First-principles data

Calculations on the third transition state in the aqueous cleavage of the Si-Si bond of Si(OH)3-SiF3 (a cluster model of silicon) by HF2⁻ (3 further explicit waters, etchant at 1 mol/L, associative path; at this point: Si-O forms and 2 H transfers) with ωB97M-V/SMD//B3LYP-D4 yield a net atomic charge of the silicon centre from intrinsic atomic orbitals of 1.97 e and a partial charge on the leaving silicon from intrinsic atomic orbital analysis of 1.35 e.